Calculated properties

| formula | symmetry | method | result |
|---|---|---|---|
| Er<sub>2</sub>CoB<sub>6</sub> | P4/mbm | r²SCAN | enthalpy of formation -0.64 eV/atom |
| LiMgAlF<sub>6</sub> | P-31c | r²SCAN | bulk modulus 95 GPa |